Calculations on elpasolite InKCs₂F₆ (Fm-3m) with PBEsol yield a volume per atom of 19.6 Å^3/atom.
With HSE06, we obtain for Mo₃NbSc₂ (R-3m) (remark: without LO-TO splitting) a highest-frequency Γ mode without LO–TO splitting of 286 cm-1.